Simulation summary

MgVRh2 in Fm-3m / r²SCAN (remark: With all its spins parallel, the crystal lies 6.4 meV per spin above this order in r2SCAN, which is far more than in the model. So its spins don't follow the model, and none of these values can be relied on) / paramagnetic Curie–Weiss temperature: 59 K